First-principles data

[r²SCAN] C14 WFe2: G = 120 GPa, Young's modulus E = 307 GPa
[r²SCAN+rVV10 with the gap of HSE06, with independent particles] Sr3Ga2As4 in C2/c, monoclinic: highest principal refractive index n_max (λ → ∞) = 3.13, single-oscillator energy E_0 = 3.9 eV